4H-SiC, Coᵢ defect, 4H polytype, charge +1, spin 1, about C3v symmetry, nucleus: Si with 4 C at 1.88 to 1.90 Å, 3.78 Å from the atom with the most spin, mean of 3 alike; DD-PBE0 on HSE06 geometries (remark: the isotropic part lacks core polarization); isotropic ²⁹Si hyperfine parameter A_iso: -7.08 MHz; b(²⁹Si) (A∥ = a + 2b): -0.74 MHz
diamond cubic Si, Feᵢ–B(Si), charge +1, spin 2, about Cs symmetry, nucleus: Si with 1 B at 2.17 Å, 3 Si at 2.37 to 2.47 Å and 1 Fe at 2.54 Å, 2.54 Å from the atom with the most spin, mean of 2 alike; HSE06 (remark: the isotropic part lacks core polarization); isotropic ²⁹Si hyperfine parameter A_iso: -4.90 MHz; b(²⁹Si) (A∥ = a + 2b): -2.19 MHz
alpha-quartz SiO₂, C(Si)–C(O), charge +1, spin 1/2, about C1 symmetry, nucleus: Si with 4 O at 1.59 to 1.70 Å, 4.01 Å from the atom with the most spin; PBEsol on HSE06 geometries (remark: the isotropic part lacks core polarization); isotropic ²⁹Si hyperfine parameter A_iso: -6.16 MHz; b(²⁹Si) (A∥ = a + 2b): -0.86 MHz
β-Si3N4 [P63/m], Ge on Si's site next to interstitial H, charge 0, spin 1/2, about Cs symmetry, nucleus: Si with 4 N at 1.71 to 1.74 Å, 2.91 Å from the atom with the most spin, mean of 2 alike; HSE06 (remark: this charge is never the stable one; the isotropic part lacks core polarization); isotropic ²⁹Si hyperfine parameter A_iso: 4.81 MHz; b(²⁹Si) (A∥ = a + 2b): -0.47 MHz